HSE06 run on cubic Y2O3 [Ia-3], Sb on Y's site, charge -3, spin 1/2, on the Y site with 6 O at a mean 2.28 Å, about C2 symmetry, nucleus: Y with 6 O at 2.15 to 2.36 Å, 3.67 Å from the atom with the most spin, mean of 2 alike (remark: this charge is never the stable one; the isotropic part lacks core polarization) finished: principal ⁸⁹Y hyperfine value (smallest in size) = -1.96 MHz, principal ⁸⁹Y hyperfine value (middle in size) = -1.98 MHz, principal ⁸⁹Y hyperfine value (largest in size) = -4.45 MHz